First-principles data

## Bi5Sb3S12 (Pm)
rev-vdW-DF2 results
Sb2S3–Bi2S3 mixing energy (Pnma endmembers as reference): 3.701 meV per atom